| formula | space group | theory | volume [Å³/atom] |
|---|---|---|---|
| orthorhombic HfZr₂Ru₃Fe₃Si₃ | #44 | DFT (PBEsol) | 13.6 |
| Ta3PtN | Pm-3m | SevenNet-0 (machine-learned potential) | 15.1 |
| tetragonal LaYAuZn | #99 | WC | 23.7 |
| trigonal PdPtSb₂ | #164 | r2SCAN meta-GGA | 20.8 |